Simulation summary

wurtzite GaN alloyed with Zn and Sn at 16.7% and 16.7% of the cation sites, respectively (fully relaxed, single Ga₃₂Zn₈Sn₈N₄₈ SQS) was studied in GGA-PBEsol (remark: the same calculation in r2SCAN+rVV10 missed its lab check; the gap is narrow, which makes responses unsure), where its ε∞ perpendicular to c equals 7.32 and its εzz^∞ (z ∥ c) equals 7.51.

Within r²SCAN+rVV10, wurtzite GaN alloyed with Zn and Ge at 4.17% and 4.17% of the cation sites, respectively (fully relaxed, single Ga₄₄Zn₂Ge₂N₄₈ SQS) (remark: this method missed its lab check) is found to have an ε∞ perpendicular to c of 5.43 and an εzz^∞ (z ∥ c) of 5.59.